HSE06 on r2SCAN geometries gives a Zn atom (bonded to 3 O and 1 H; to 4 O without the defect; 2.04 Å from the defect) at interstitial H (charge -1; as H on metal; nearest metals Ga at 1.6 Å, Zn at 2.0 Å, Ga at 2.7 Å, Ga at 2.8 Å and Zn at 3.0 Å) in InGaZnO4 quenched into the amorphous state at 3 K ps⁻¹ (remark: such values missed their lab check; a learned potential made the glass; usually not the lowest form at this charge) a quadrupole coupling C_Q of ⁶⁷Zn of 38.6 MHz.